Simulation summary

We ran r2SCAN on W-doped Zn₂SnO₄ (P₄₁₂₂), 6.25% W_Zn, 1.5×10²¹ cm⁻³ (periodic supercell, dopant charge state q = 0, site next to 6 O, undoped r2SCAN cell parameters, site point group 2, SOC not included) (remark: not checked against measurements) and found that its total magnetic moment per dopant is 3 μB, its local spin moment m_W is 2.27 μB and its magnetic moment on the neighbours of W is 0.12 μB. When a C atom (bonded to 2 H, N and C; one of 4 alike) of intact adsorbed SiH2(NEt2)2 on bare Si(100), with buckled dimers (p(2×2)) (coverage 0.42 per nm²) is calculated with r2SCAN on r2SCAN+rVV10 geometries (remark: partly dissociated, with a bond stretched by over 18%; at best metastable, as a reacted form is lower), the ground-state Bader charge of C is 0.33 e, the Bader charge on C in the core-hole state, including the charge of the hole is -0.77 e, the adsorbate's uptake of Bader electrons in response to core ionisation (overstates the charge transfer) is 0.27 and the peak-to-peak variation of the initial-state carbon 1s shift among like atoms is 0.12 eV. When the Hf_Si-Fᵢ complex in low quartz (SiO₂) (total magnetic moment 1 μB for q = 0 and 0 μB for q = -1, metastable configuration at q = -1) is calculated with DD-r2SCAN (remark: such values missed their lab check), the vertical optical emission energy, conduction band to defect, charge 0 before capture is 4.80 eV, the vertical photoionization energy for electron emission from charge state -1 is 8.73 eV, the classical (Franck-Condon) emission energy for radiative hole capture at charge -1 is 1.85 eV and the vertical photoionization energy for hole emission from charge state 0 is 5.78 eV. We ran ωB97X-D3(BJ) on AlCl₂F + HCl → AlCl₃ + HF (gas-phase protonolysis) and found that its r(Al–F) of the reacting bond in the first reactant is 1.64 Å, its BO_Mayer(Al–F) of the reacting bond in reactant 1 is 1.15, its Hirshfeld partial charge on the Al atom of the first reactant is 0.64 e, its r(H-Cl) for the reacting bond of reactant 2 is 1.28 Å and its Mayer bond order of the reacting H-Cl bond in the second reactant is 0.99. We ran r2SCAN on the Hᵢ-Oᵢ complex in o-HfO₂ (space group Pca2₁) (C1-symmetric defect at the 3-fold O site, q = -1) and found that its H...O separation between the hydrogen of the defect and the closest acceptor it points towards is 1.604 Å, its O–H bond length at the defect is 0.985 Å and its total spin magnetic moment is 0 μB. We ran TASK on interstitial H near the SiO₂/Si₀.₇₅Ge₀.₂₅(110) interface, with the Si₀.₇₅Ge₀.₂₅ strained to Si (0.2 Å into the Si₀.₇₅Ge₀.₂₅ from interface 1, 1 Si neighbours at charge +1, 1 Si at charge -1) (remark: one site in one model; shallow levels aren't counted; its rebonding leaves an atom further out short of a bond; its depth differs with its charge) and found that its q(E_F = E_VBM), Si₀.₇₅Ge₀.₂₅ is 1 e and its stable charge state at the CBM of Si₀.₇₅Ge₀.₂₅ is -1 e. We ran r2SCAN on an O-vacancy defect near the HfO₂(100) (orthorhombic)/SiO₂ (amorphous) interface (o-HfO₂, d = 1.8 Å from interface 1, 3 Hf neighbours) (remark: one site in one model; a metastable level in HSE06; the defect moves or rebonds away from this site; the same calculation in HSE06 missed its lab check) and found that its ε(+2/-2) − E_VBM (orthorhombic HfO₂) is 4.17 eV. When an O atom (bonded to 3 In and 1 Ga; 3.22 Å from the defect) at an O vacancy (charge +2; the missing O was bonded to 3 In and 1 Ga; nearest metals In at 2.1 Å, Ga at 2.4 Å, In at 2.5 Å, In at 2.7 Å and Ga at 3.3 Å) in non-crystalline In-Ga oxide of metal composition In:Ga = 3:1 is calculated with r2SCAN (remark: such values missed their lab check; a learned potential made the glass), the C_Q(¹⁷O) is -1.46 MHz and the quadrupolar asymmetry is 0.88. We ran HSE06 on the Fe_Ga-Li_Ga complex in wurtzite GaN (charge +1, spin 3, about Cs symmetry, nucleus: N with 1 Fe at 1.84 Å, 2 Ga at 1.96 Å and 1 Li at 2.04 Å, 1.84 Å from the atom with the most spin) (remark: may be spin-contaminated) and found that its ¹⁴N principal hyperfine coupling constant (smallest in magnitude) is 4.55 MHz, its intermediate-magnitude principal value of the ¹⁴N hyperfine tensor is -5.54 MHz, its principal ¹⁴N hyperfine coupling constant of largest magnitude is 6.13 MHz and its core-polarization contribution to the ¹⁴N isotropic hyperfine coupling constant is 1.99 MHz. When vacancy-compensated Sr-doped Pca2₁ Hf₀.₅Zr₀.₅O₂, Sr on 3.12% of cation sites and vacancies on 1.56% of O sites (on a (111) polar-phase template at -1% epitaxial strain, in its own energetically favored orientation, one Zr₁₆Hf₁₅SrO₆₃ quasirandom configuration) is calculated with HSE06 on r2SCAN+rVV10 geometries (remark: not checked against measurements), the theoretical band gap E_g (counting any defect levels) is 5.18 eV. We ran LAK on r2SCAN geometries on a Ga atom (bonded to 4 O; 2.05 Å from the defect) at an O vacancy (charge 0; the missing O was bonded to 1 In and 2 Ga; nearest metals Ga at 1.6 Å, Ga at 2.1 Å, In at 2.2 Å, Ga at 3.0 Å and Ga at 3.3 Å) in non-crystalline In-Ga oxide of metal composition In:Ga = 1:5 (remark: such values missed their lab check; a learned potential made the glass) and found that its ⁷¹Ga NMR quadrupolar coupling parameter C_Q is 16.8 MHz. When the reaction SiH3Cl* → SiH2Cl* + H* on Co/Si-terminated CoSi(100) precovered with 13.7 Si per nm² (1.17 nm² cell) is calculated with RPBE//rev-vdW-DF2, the activation barrier for the back reaction starting from separately adsorbed products is 2.00 eV and the TS energy vs. gas-phase reactant is 0.95 eV. When an O vacancy (charge 0; 5.1 Å into the amorphous HfO2 from the interface; nearest its centre are Hf at 2.0 Å, Hf at 2.1 Å and Hf at 2.2 Å) in a stack of amorphous HfO₂/monolayer MoS₂ stack is calculated with PBEsol on HSE06+D3(BJ) geometries (remark: atoms' shifts narrowly missed their lab check; one small model of the interface), the change in initial-state Hf 4f binding energy caused by the defect at one atom 2.0 Å from its centre is -0.21 eV, the change in initial-state Hf 4f binding energy caused by the defect at one atom 2.1 Å from its centre is -0.20 eV, the change in initial-state Hf 4f binding energy caused by the defect at one atom 2.2 Å from its centre is -0.09 eV, the change in initial-state Hf 4f binding energy caused by the defect at one atom 2.3 Å from its centre is -0.19 eV, the change in initial-state O 1s binding energy caused by the defect at one atom 2.3 Å from its centre is 0.19 eV and the initial-state contribution to the defect-induced O 1s binding-energy shift ΔE_B, averaged over 2 atoms at a distance of 2.5 Å from the defect center is 0.17 eV. We ran rev-vdW-DF2 on the reaction N2H4* → 2 NH2* on Ru(0001) precovered with 1.3 chd per nm² (1.59 nm² cell, chd: 1,3-cyclohexadiene) (remark: this method missed its lab check on clean surfaces' barriers; the search may have missed a lower arrangement of the layer; any barrier to entering the layer is left out) and found that its TS energy vs. gas-phase reactant is -1.04 eV. When Be on B's site next to a vacancy of N in h-BN (space group P63/mmc) (at the measured lattice, charge +2, atom: N with 2 B at 1.39 to 1.44 Å and 1 Be at 1.57 Å, 1.6 Å from the defect) is calculated with r2SCAN ΔSCF (remark: such values missed their lab check), the ΔBE(N 1s) vs. defect-free bulk is 0.21 eV, the initial-state term of ΔE_B(N 1s) (defective minus perfect crystal) is 0.31 eV and the screening contribution to the N 1s binding-energy shift with respect to the pristine crystal is -0.10 eV. When PtAl₂ (space group Fm-3m) (fluorite structure, equibiaxial tensile strain in the (100) plane, relaxed along the plane normal) is calculated with PBEsol, the mean in-plane Cauchy stress at a biaxial strain of 0.8% is 1.25 GPa, the mean in-plane Cauchy stress at a biaxial strain of 2% is 3.16 GPa, the mean in-plane Cauchy stress at a biaxial strain of 4% is 6.57 GPa, the mean in-plane Cauchy stress at a biaxial strain of 6% is 9.99 GPa, the mean in-plane Cauchy stress at a biaxial strain of 8% is 13.0 GPa and the mean in-plane Cauchy stress at a biaxial strain of 10% is 15.7 GPa. We ran RPBE//rev-vdW-DF2 on the dissociation of adsorbed Al(CH₃)F into adsorbed Al(CH₃) and F on Pt(111) (remark: this method puts whole depositions too far uphill; a bond is so stretched that an adsorbate may be little more than its pieces) and found that its ΔE_r (each adsorbed species calculated separately) is 1.71 eV. We ran RPBE on diffusion of tantalum-site indium via tantalum vacancies in Ta (space group Im-3m) (path: the lowest for long-range travel) (remark: a rival form or path lies close; the same calculation in PBEsol missed its lab check) and found that its migration volume ΔV_m = ∂E_m/∂P is 0.4 Å³, its rate of change of the diffusion barrier with equibiaxial tensile strain in the (110) plane, lowest value over orientations is -55 meV/%, its dE_m/dε for in-plane biaxial strain, (110) plane (ε > 0 in tension, max. over orientations) is 34 meV/%, its min. dE_m/dε over orientations (uniaxial stress ∥ [100], tensile ε > 0) is -10 meV/% and its largest (most positive) strain coefficient of the migration energy among orientations, under uniaxial tension along [100] is 4 meV/%. When La migration by the vacancy mechanism in NiAl (space group Pm-3m) (on Al's site, paired with a vacancy of Al) is calculated with optB86b-vdW on r2SCAN geometries (remark: not checked against measurements; activation energies built on it missed their lab check), the migration barrier in all three dimensions is 2.83 eV and the peak energy of the highest impurity–vacancy exchange step, measured from the most strongly bound impurity–vacancy pair is 2.83 eV. We ran binary-encounter-Bethe (BEB) theory on G0W0 levels//ωB97X-D3(BJ) on gaseous As(OMe)2 (name: dimethoxoarsenic) (remark: not checked against measurements) and found that its electron energy at the peak of the ionisation cross section is 77 eV. We ran binary-encounter-Bethe (BEB) theory on G0W0 levels//ωB97X-D3(BJ) on gaseous SOCl (name: chlorooxosulfur) (remark: not checked against measurements) and found that its electron energy at the peak of the ionisation cross section is 77 eV. When the reaction Al(CH3COO)2* + F* + CH3COOH(g) → Al(CH3COO)3* + HF(g) at a top Al atom (originally bonded to 6 F) on α-AlF3(01-12) at its sixfold site (1.92 nm² cell) is calculated with ωB97M-V//r2SCAN+rVV10 (remark: not checked against measurements; a state may be metastable), the reaction energy of the ligand uptake step is 0.10 eV. When a surface Zn atom (bonded to O and 2 F, and to F of the adsorbate; 1.2 Å below the adsorbate-free surface's top heavy atom) beside intact adsorbed MoF6 on wurtzite ZnO(10-10) fluorinated to 11.9 F/nm² (adsorbed at an areal density of 0.75/nm²) is calculated with r2SCAN ΔSCF on r2SCAN+rVV10 geometries (remark: its lab check passed, but had no case like this; the surface is metastable, as it has a lower form; partly dissociated, with a bond stretched by over 18%; at best metastable, as a reacted form is lower; a bond of the surface opens), the Zn 2p3/2 core-level shift with respect to the substrate line is 0.44 eV, the ΔBE_initial(Zn 2p3/2) vs. substrate peak is -0.42 eV and the final-state contribution to the Zn 2p3/2 core-level shift relative to the substrate peak is 0.86 eV. When As_B in cubic BAs (space group F-43m) (total magnetization (μB): 0 for q = +2, 1 for q = +1) is calculated with HSE06 (remark: such values missed their lab check), the E_rel (q = +2, from the q = +1 geometry) is 0.07 eV, the S (q = +2, from the q = +1 geometry) is 2.3, the effective phonon energy at charge +2, +2/+1 configuration coordinate is 33 meV, the E_rel (q = +1, from the q = +2 geometry) is 0.07 eV, the S (q = +1, from the q = +2 geometry) is 2.3 and the effective phonon energy at charge +1, +2/+1 configuration coordinate is 32 meV.